Calculated properties

Formula & Theory & Work per unit area to separate the interface into two free surfaces [J m-2] & Shortest nearest-neighbor distance across the interface [Å] & Contact potential [eV] \\
\hline
Im-3m lithium(110) on Pm-3m FeNi3(110), coincidence cell 3 & r²SCAN+rVV10 & 2.51 & 2.49 & -1.20 \\